Simulation summary

PbSbO2At [Cmcm]; r2SCAN; Sb 5p electron count per atom (filled states) 1.6; Sb 5p-band center vs. VBM (occupied states) -4.10 eV; O 2p electron count per atom (filled states) 5.0; O 2p-band center vs. VBM (occupied states) -3.88 eV; At 6p electron count per atom (filled states) 5.3; At 6p-band center vs. VBM (occupied states) -1.56 eV
BaMgAg2Ga [Imm2]; r2SCAN; product of resistivity and electron mean free path along the least favourable axis 24.6 ×10⁻¹⁶ Ω m²